Formula; Symmetry; System; Method; Result
H₂CdF₄; C2/m, no. 12; P = 7.5 GPa; DFT-HSE06; computed bandgap 7.12 eV
NbVNi₄; Pmmn, no. 59; -; DFT (LDA); formation energy -0.27 eV/atom